DFT results

Al3GaN4 (P63mc) by PBE (remark: doubtful: it includes the strain energy of another functional's geometry) → energy of mixing from GaN and AlN in the P63mc structure 0.572 meV/atom